First-principles data

rhombohedral Li4SrAs2 (R-3m), keeping the Li4SrP2 lattice; HSE06; theoretical smallest direct gap: 2.274 eV
rhombohedral CsAuF6 (R-3m), under biaxial strain of -0.5% in the (0001) plane; PET-MAD-S 1.6 (machine-learned potential); lowest optical phonon at the zone centre (negative if imaginary): -59.95 cm⁻¹